cubic La2NbAg in Fm-3m by DFT-r2SCAN => theoretical band gap 0.00 eV